DFT results

compound, symmetry, system, experimental value, functional, remark, result
Ga2InN2As, "P3m1, trigonal", -, -, PET-OMat-S (machine-learned potential), -, softest optical mode frequency at q = 0 (negative if unstable) 57.14 cm-1
AlAgPtIr, "P4mm, tetragonal", -, -, SevenNet-l3i5 (machine-learned potential), -, softest optical mode frequency at q = 0 (negative if unstable) 65.14 cm-1
Sn2Cu5Ag, "Pm, monoclinic", -, -, MACE-MPA-0 (machine-learned potential), -, softest optical mode frequency at q = 0 (negative if unstable) 45.62 cm-1
GeSiO4, "Cmmm, orthorhombic", on the lattice of SnSiO4, -, PBEsol, -, softest optical mode frequency at q = 0 (negative if unstable) 166.3 cm-1
HgCdTe2, "P-4m2, tetragonal", +2% biaxial strain in the (100) plane, -, SevenNet-0+D3(BJ) (machine-learned potential), -, softest optical mode frequency at q = 0 (negative if unstable) 21.14 cm-1
YAlO3, "P3m1, trigonal", -, -, SevenNet-l3i5 (machine-learned potential), -, softest optical mode frequency at q = 0 (negative if unstable) 130.6 cm-1
GeBiSbTe4, "I-4m2, tetragonal", -, -, MACE-MPA-0 (machine-learned potential), -, softest optical mode frequency at q = 0 (negative if unstable) -85.74 cm-1
GePb4, "R-3m, rhombohedral", -, -, PBE, -, softest optical mode frequency at q = 0 (negative if unstable) 14.30 cm-1
RuIr, P4/mmm, "+2.25% biaxial strain in the (001) plane, other dimensions held", -, PBEsol, -, softest optical mode frequency at q = 0 (negative if unstable) 140.6 cm-1
Sn2Ru, "P42/mnm, tetragonal", -, -, PET-MAD-S 1.6+D3(BJ) (machine-learned potential), -, softest optical mode frequency at q = 0 (negative if unstable) 37.01 cm-1
Si2N2O, Cmc21, "+2% uniaxial strain along [100], other dimensions held", -, PET-OMat-S (machine-learned potential), -, softest optical mode frequency at q = 0 (negative if unstable) 176.0 cm-1
ZrSiC2, R3m, +1.6% uniaxial strain along [0001], -, PBEsol, -, softest optical mode frequency at q = 0 (negative if unstable) 128.5 cm-1
w-boron arsenide, -, -, -, r²SCAN, -, softest optical mode frequency at q = 0 (negative if unstable) 138.8 cm-1
Sn2Ge3Si3, Cm, -, -, GFN1-xTB (tight binding), -, softest optical mode frequency at q = 0 (negative if unstable) 32.58 cm-1
iridium(III) bromide (IrBr3), -, two-dimensional structure, -, PET-OMat-S (machine-learned potential), -, softest optical mode frequency at q = 0 (negative if unstable) 74.67 cm-1
PbCdSb4O12, P-31m, -, -, SevenNet-l3i5 (machine-learned potential), -, softest optical mode frequency at q = 0 (negative if unstable) 57.97 cm-1
TaNbP2, Pmm2, -, -, PBEsol, -, softest optical mode frequency at q = 0 (negative if unstable) 123.4 cm-1
SnLiKN2, "P-4m2, tetragonal", -, -, PBEsol+D3(BJ), -, softest optical mode frequency at q = 0 (negative if unstable) 96.55 cm-1
O2-lithium cobalt oxide, -, "-2.25% biaxial strain in the (0001) plane, other dimensions held", -, PBEsol, -, softest optical mode frequency at q = 0 (negative if unstable) 79.55 cm-1
FeP, P63/mmc, -, -, MACE-MPA-0 (machine-learned potential), doubtful: it relaxed to a cell whose proportions differ from the given one's by over 8%, softest optical mode frequency at q = 0 (negative if unstable) 193.8 cm-1
MoSSe, "P-3m1, trigonal", +3% uniaxial strain along [0001], -, PBE+D3(BJ), -, softest optical mode frequency at q = 0 (negative if unstable) 25.86 cm-1; average high-frequency dielectric constant 12.92
alpha-zirconium, -, -3.6% biaxial strain in the (0001) plane, -, r²SCAN, -, softest optical mode frequency at q = 0 (negative if unstable) 77.99 cm-1
SnMg2PBr3, "P4/mmm, tetragonal", -, -, SevenNet-l3i5 (machine-learned potential), -, softest optical mode frequency at q = 0 (negative if unstable) 35.00 cm-1
Ru2CoNiSi8, P4mm, -, -, PET-OMat-S (machine-learned potential), -, softest optical mode frequency at q = 0 (negative if unstable) 93.82 cm-1
CdBeSeS, "Pmm2, orthorhombic", -, -, SevenNet-l3i5 (machine-learned potential), -, softest optical mode frequency at q = 0 (negative if unstable) 76.15 cm-1
P, -, sheet, -, revPBE, -, softest optical mode frequency at q = 0 (negative if unstable) 145.5 cm-1
trigonal Se, P3221, -3% uniaxial strain along [1-100], -, PET-OMAD-S+D3(BJ) (machine-learned potential), -, softest optical mode frequency at q = 0 (negative if unstable) 135.9 cm-1
AlCoRuTa, "P4mm, tetragonal", -0.75% biaxial strain in the (001) plane, -, PBEsol, -, softest optical mode frequency at q = 0 (negative if unstable) 146.3 cm-1
AsAlO3, "R3m, rhombohedral", -, -, SevenNet-l3i5+D3(BJ) (machine-learned potential), -, softest optical mode frequency at q = 0 (negative if unstable) 249.5 cm-1
alumina (Al2O3), "R3m, rhombohedral", +0.75% biaxial strain in the (0001) plane, -, rigid-ion Morse (force field), -, softest optical mode frequency at q = 0 (negative if unstable) 210.9 cm-1
hexagonal lanthanum oxide, "P-3m1, trigonal", +0.75% biaxial strain in the (0001) plane, "unstrained La2O3 (P-3m1): electronic permittivity 4 (refractive index squared), refractive index 1.89 (at 2000 nm)", PBEsol, -, softest optical mode frequency at q = 0 (negative if unstable) 104.0 cm-1; average high-frequency dielectric constant 4.880; mean long-wavelength refractive index 2.209; refractive index difference ne − no -0.011
indium arsenate (InAsO4), "P3121, trigonal", -, -, SevenNet-0+D3(BJ) (machine-learned potential), -, softest optical mode frequency at q = 0 (negative if unstable) 18.89 cm-1